First-principles data

tetragonal K2AsOF5 (I4mm) by OFR2 → volume 15.0 Å³/atom
Sn2Ge3Si3 (Amm2), As substituting for Sn, 1 in 8 by PET-OMat-S (machine-learned potential) → substitution energy 0.02 eV
NbSe2 (P63/mmc), Pd substituting for Nb (site 2 of 2), 1 in 16 by r²SCAN+D3(BJ) (remark: doubtful: the cells may differ in a second way, such as a distortion that only some of them made, so their differences needn't come from the stated change) → density of states within about 0.4 eV of the Fermi level 0.482 states/eV per atom
rhombohedral MnV3Zr2 (R-3m), Hf(Zr) center, 1 out of 8 by PBEsol+DMFT → largest lasting moment of a d shell in the paramagnet 0.295 μB, largest instantaneous moment of a d shell 1.996 μB
Al6P5Sb (C2), (100) surface, 17.7 Å film by WC → electron affinity 4.43 eV
cubic GaCoTaLi (F-43m), Nb(Ta) center, 1 out of 8 by PBEsol → substitution energy -0.10 eV
Ta5Nb3C8 (R-3m), N substituting for C (site 1 of 4), 12.5% N by rMS-RPBEl → density of states within about 0.4 eV of the Fermi level 0.328 states/eV per atom
tetragonal GaAg2BaGe (P4/nmm), (100) surface, 6.8-Å-thick slab by PBEsol (remark: doubtful) → density of states within about 0.2 eV of the Fermi level 0.652 states/eV per atom
tetragonal MgGeP2 (magnesium germanium phosphide) (P-4m2), neutral Vac(Mg) center, 32-atom supercell, referenced to the pure elements by SCAN (remark: doubtful: it includes the strain energy of another functional's geometry) → formation energy 3.47 eV
La2ZnTiO6 (P21/c), Cl substituting for O (site 3 of 3), 1 in 24 by r²SCAN50 → theoretical gap between filled and empty levels 6.053 eV, net spin moment of the cell 1 μB, largest spin moment on one atom 0.757 μB
Mo2SSe2Te, atomically thin sheet by HSE06 → theoretical widest gap near the Fermi level 1.820 eV, theoretical gap between filled and empty levels 1.820 eV
AlPtCa, (100)-oriented film, thickness ~7 Å, Sn replacing the outermost Al atoms by PBEsol → mean distance to the nearest neighbour 2.612 Å, height between the outermost atoms 7.371 Å, distance from a replaced site to the nearest atom of the rest of the film 2.585 Å